{"formula": "ZnSmPO", "sg": "R-3m, #166", "xc": "r2SCAN", "remark": "4f levels left out", "energy above the ground-state hull [meV per atom]": 0.0, "mass per unit volume [g/cm³]": 6.34}
{"formula": "La2Cu2O2SeS", "sg": "P4mm", "xc": "r2SCAN with spin–orbit coupling", "conductivity-to-relaxation-time ratio (undoped, a direction, 900 K) [×10¹⁸ per Ω m s]": 0.00011, "intrinsic c-axis conductivity normalised by the relaxation time τ at 900 K [×10¹⁸ per Ω m s]": 8.7e-06}
{"formula": "Ga5Mn2", "sg": "P4/mbm, #127", "case": "T = 600 K", "xc": "r2SCAN", "3rd-order/2nd-order force ratio in percent for thermal displacements with classical statistics": 29, "percent of heat-carrying phonon scattering due to four-phonon processes": 19, "Wigner coherence term as a percentage of total κL": 15}
{"formula": "Nd3Si2S8Br", "sg": "C2/c, #15", "xc": "r2SCAN", "vibrational frequency with the highest IR intensity [cm^-1]": 550, "intensity of the strongest infrared line [km/mol]": 765, "sum of infrared (IR) band intensities [km/mol]": 5763, "highest polar longitudinal optical phonon frequency [cm^-1]": 579}
{"formula": "Sc2MnSe4", "sg": "Fd-3m, #227", "xc": "r2SCAN", "average phonon frequency of the Mn atoms [cm^-1]": 158, "average phonon frequency of the Sc atoms [cm^-1]": 196, "average phonon frequency of the Se atoms [cm^-1]": 140}
{"formula": "Pt2Te3", "sg": "R-3m, #166", "case": "Pt 4f core level, reference: platinum, in space group 225", "xc": "r2SCAN", "electron binding energy with the Fermi level taken as zero [eV]": 72.15, "core-level binding energy shift [eV]": 1.08, "initial-state contribution to the core-level shift [eV]": 0.42, "final-state contribution to the core-level shift [eV]": 0.66}
{"formula": "NbMnBa2O6", "sg": "I4/mmm, #139", "xc": "r2SCAN+U", "ω_max [cm^-1]": 781, "mean vibrational frequency [cm^-1]": 304, "Debye temperature from the first moment of the phonon density of states [K]": 584, "width of the widest forbidden frequency range between phonon bands [cm^-1]": 96, "phonon zero-point energy EZP [meV per atom]": 56.6, "isochoric specific heat capacity (298 K) [J/(g K)]": 0.393}
{"formula": "BaGa2Se4", "sg": "I422", "xc": "r2SCAN+rVV10 and r2SCAN", "vibrational frequency with the highest IR intensity [cm^-1]": 218, "intensity of the strongest infrared line [km/mol]": 642, "sum of infrared (IR) band intensities [km/mol]": 1327, "highest polar longitudinal optical phonon frequency [cm^-1]": 272}
{"formula": "orthorhombic silicon diphosphide", "sg": "Pbam, #55", "xc": "r2SCAN+rVV10 and r2SCAN", "main Raman peak position [cm^-1]": 301, "percentage contribution of the strongest mode to the total integrated Raman intensity": 26, "scattering efficiency of the most intense Raman band [×10⁻⁹ per cm per sr]": 4100, "total Raman scattering efficiency [×10⁻⁹ per cm per sr]": 16000, "Tr(ε∞)/3": 8.62}
{"formula": "NaOH", "sg": "P21/m", "xc": "r2SCAN+rVV10", "ΔHf [eV atom⁻¹]": -1.5, "experimental value": "NaOH (rhombic, Cmcm): formation enthalpy = -425 kJ/mol (298 K)"}
{"formula": "Sc3Se2S2", "sg": "C2/m, #12", "xc": "r2SCAN", "ωp [eV]": 3.1, "rms Fermi velocity [×10⁶ m/s]": 0.53, "ħω_ln [meV]": 22, "root-mean-square phonon energy ħω_2 weighted by electron–phonon coupling [meV]": 26, "λ⟨(ħω)²⟩ [meV²]": 150, "median phonon energy weighted by α²F(ω)/ω [meV]": 24}
{"formula": "silver chromium dioxide", "sg": "P2/c, #13", "xc": "r2SCAN+U", "mean on-site interatomic force constant (IFC) for Ag [N/m]": 140, "mean on-site interatomic force constant (IFC) for Cr [N/m]": 359, "mean on-site interatomic force constant (IFC) for O [N/m]": 236}